DFT results

1. InP with 15% AlP, doped with 10^18.3 cm⁻³ Be, grown at 720 °C with anion share 0.75 and 10^−1 bar of hydrogen, annealed at 550 °C: VASP (PBEsol) log10 of the hole concentration in cm⁻³ 18.19, acceptor ionization energy E_A 0.0403 eV, log10(compensating charge concentration [cm^-3]) 14.52, μ − μ_sat 0.161 eV
2. Ca2PCl (Fd-3m): HSE06 with spin-orbit coupling bandgap calculated using HSE06 with SOC 2.24 eV, spin splitting at the top of the valence band with the HSE06 hybrid functional 0.000 meV, HSE06 valence-band-edge Rashba constant 0.00 eV Å, HSE06 spin-splitting energy ΔE at the CBM 0.000 meV, HSE06 conduction-band-edge Rashba constant 0.00 eV Å, valley splitting Δ_v of the valence band edge at the HSE06 level 0.000 meV
3. Si: silicon with 2 Pt and 2 H added, in charge state −2, structure 7b733f: our DFT code (PBEsol) energy referenced to the starting point 0.63 eV
4. Zn2GeSe4 (I-4): the study of doping limits (r2SCAN+rVV10, against HSE06's band edges) VBM-referenced Fermi energy at the hole-doping limit 0.28 eV, n-type Fermi-level pinning position below the conduction band edge 0.28 eV, lower of the two doping limits, each measured into the gap from its band edge 0.28 eV
5. Cs2ICl (I4/mmm): r2SCAN+rVV10 D_calc 4.32 g/cm^3, energy above the convex hull of competing phases 51 meV atom⁻¹, energy of cohesion 3.10 eV per atom
6. Pb3ZnGe3Si2O14 (P321): r2SCAN total magnetic moment per atom 0.00 μB/atom
7. Hf9Pb2C8 (R-3m), (0001) slab: r2SCAN+rVV10 surface formation energy 0.26 J m⁻²
8. Sc2HfTe5 (C2/m): r2SCAN+rVV10 total magnetic moment per atom 0.00 μB/atom